DFT results

Compound & Symmetry & Case & Method & Result \\
\hline
Hf4C3Sb & P63/mmc & - & r2SCAN+rVV10 & volume 14.7 A^3/atom \\
Y2P4O13 & C2/c & - & r2SCAN+rVV10 & E_form -2.93 eV atom⁻¹ \\
tetragonal Nb₅Ga₂Sb & #140 & - & r2SCAN & net spin moment 0.00 μ_B/atom \\
orthorhombic PaMnSi₂ & #62 & - & r2SCAN+rVV10 & mass density 8.49 g/cm³; decomposition energy ΔEd (compound minus competing phases) -9 meV per atom; cohesive energy per atom 5.54 eV atom⁻¹; DOS(EF) 0.75 per eV per atom \\
hexagonal Zr₅Sn₃N & #193 & - & r2SCAN & E_form -0.95 eV atom⁻¹ \\
tetragonal Ti₂WPd & #123 & interstitial Cu (Cuᵢ) & r2SCAN & binding energy of an extra copper atom to the host lattice -3.31 eV; ΔV_rel(Cu_i) 18.4 Å³; ΔM_tot of the cell on adding one Cu atom 0.00 μ_B \\
cubic CaZn & #221 & - & r2SCAN+rVV10 & volume 24.0 A^3/atom \\
tetragonal Ti₃Si & #86 & - & r2SCAN & particle elongation (Gibbs–Wulff construction) 1; flatness of the Wulff construction 1.01; relative area of the most exposed facet family in the Wulff construction 27 %; Wulff-shape surface energy Σγ_hkl A_hkl/ΣA_hkl 2.07 J/m2; energy of formation for a particle 5 nanometres in size -0.263 eV atom⁻¹; equilibrium morphology sphericity 0.96 \\